Calculated properties

| crystal | symmetry | system | functional | E_vac − E_CBM [eV] |
|---|---|---|---|---|
| RbNa2AuO2 | Pnnm | (001)-oriented surface, d_slab = 10.1 Å | r²SCAN | 1.73 |
| Ba2CaS3 | Immm | (100)-oriented surface, d_slab = 6.4 Å | N12-SX | 1.81 |
| Ga3AlPAs3 | P3m1 | (11-20) surface, 7.9 Å film | r²SCAN+D4 | 3.78 |
| KInSbH | R3m | (11-20)-oriented surface, d_slab = 6.8 Å | HISS | 3.16 |